According to r2SCAN, orthorhombic CdZn3SeS2Te (space group Imm2) has a hole mass (harmonic mean over directions) of 0.323 m_e and an energy of mixing from CdZn3Se3Te and CdZn3S3Te in the Imm2 structure of 0.337 meV/atom.
According to r2SCAN, Cd_Cu (site 1 of 2) in tetragonal Ti2IrNiCu2Al2 (space group P-4m2) (1-in-8 replacement) has a substitution energy of 1.36 eV.
At the HSE03 level, orthorhombic MgCd2SSe2 (space group Cmc2_1) shows a calculated smallest direct gap of 2.228 eV.
At the SevenNet-l3i5 (machine-learned potential) level, cubic ScCoPdAl (space group F-43m) shows a bulk modulus of 146 GPa.
At the PBEsol level, the (110) tetragonal MgZnS2 surface (space group I-42d) (5.9 Å thick film) shows an ionization energy of 6.10 eV.
According to HISS, neutral V_As (next to 3 Hf and 3 Sr) in hexagonal SrHf3As4 (space group P6_3/mmc) (48 atoms per supercell) has a density of states within about 0.4 eV of the Fermi level of 0.293 states/eV per atom.
According to r2SCAN, cubic Co6BSnPb (space group F-43m) has a volume of 12.8 Å³/atom.
According to PBEsol, the (0001) rhombohedral Ti3In2 surface (space group R-3m) (14.6 Å thick film) has a mean distance to the nearest neighbour of 2.793 Å, a distance between the film's outermost nuclei of 13.07 Å and a shortest distance between two atoms of 2.713 Å.
At the optB88-vdW level, neutral B_P (site 2 of 2) in rhombohedral B2NP (space group R3m) (vs. pure elements, 32 atoms/cell) (remark: doubtful: it includes the strain energy of another functional's geometry) shows a formation energy of 0.52 eV.
According to r2SCAN, Cd_V in tetragonal VTaO4 (space group I-4m2) (1-in-5 replacement) has a density of states within about 0.4 eV of the Fermi level of 0.139 states/eV per atom, a spin polarisation near the Fermi level of 95.65 %, a net spin moment of the cell of 7 μB and a largest spin moment on one atom of 1.435 μB.
At the r2SCAN+D3(BJ)-ATM level, P_Se (site 2 of 3) in triclinic Re2SSe3 (space group P-1) (1-in-18 replacement) shows a net spin moment of the cell of 1 μB and a largest spin moment on one atom of 0.385 μB.
At the PBEsol level, Ru_Nb (7-fold site) in tetragonal Nb5Se4 (space group I4/m) (1-in-15 replacement) shows a density of states within about 0.4 eV of the Fermi level of 0.571 states/eV per atom.
At the r2SCAN+SOC level, InGa3BP5 (space group R3m) shows a hole mass (harmonic mean over directions) of 0.282 m_e.
According to TM, neutral C_i in hexagonal W2Cr2CN3 (space group P-6m2) (vs. pure elements, 32 atoms/cell) (remark: doubtful: it includes the strain energy of another functional's geometry) has a formation energy of 3.29 eV.
At the r2SCAN level, Heusler TiPd2Sn (space group Fm-3m) shows a density of states within about 0.4 eV of the Fermi level of 0.600 states/eV per atom.
According to HSE06, Bi_Te (site 2 of 5) in monoclinic Hg7Se2Te5 (space group Cm) (x_Bi = 6.67%) has a calculated gap between filled and empty levels of 0.000 eV.
According to LDA, a 2D form of orthorhombic ZrSnS3Se (space group Pmn2_1) (layer count 3) (remark: doubtful) has a work function of 6.43 eV.
At the r2SCAN level, triclinic YCuMoWO8 (space group P1) shows a mean distance from Mo to its 6 nearest neighbours of 1.966 Å.
At the PBEsol level, hexagonal ScRuIn (space group P-62m) (remark: without LO-TO splitting) shows a highest zone-center phonon frequency of 239 cm-1.
According to r2SCAN, tetragonal ZrTiZnGa (space group I-4m2) has a density of states within about 0.2 eV of the Fermi level of 0.743 states/eV per atom and a mean Fermi velocity of 3.200 10⁵ m/s.
According to PBEsol, neutral V_Hf (site 3 of 5) in monoclinic Hf5ZrN4O6 (space group Cm) (32 atoms per supercell) has a calculated widest gap near the Fermi level of 2.874 eV and a calculated gap between filled and empty levels of 0.000 eV.
According to HSE06, the (100) tetragonal SrAl2Te4 surface (space group P4/nbm) (12.3 Å thick film) has a calculated smallest direct gap of 2.619 eV.
At the r2SCAN level, Ir3Zn (space group I4/mmm) shows a density of states within about 0.4 eV of the Fermi level of 0.574 states/eV per atom.
According to PET-OMat-S (machine-learned potential), tetragonal La5PtZn4 (space group P4/mmm) (remark: without LO-TO splitting) has a highest zone-center phonon frequency of 119 cm-1.